Simulation summary

| Compound | Space group | Case | Method | Result |
|---|---|---|---|---|
| Al2As3In2P | R3m | - | DFT (PBEsol) | formation energy per atom -0.3 eV/atom |
| MoSeTe | R3m | (0001) biaxial strain, ε = +2% | PBE+D3(BJ) | total energy per atom referenced to zero strain 9.087 meV atom⁻¹; average in-plane stress (tensile positive) 3.389 GPa |